Calculated properties

- surface reaction CH3NC(CH3)O_ads → CH3NC(CH2)O_ads + H_ads on single-crystal Ru(10-11): optB88-vdW//rev-vdW-DF2 (remark: the same calculation in rev-vdW-DF2 missed its lab check) activation energy from the adsorbed reactant 0.62 eV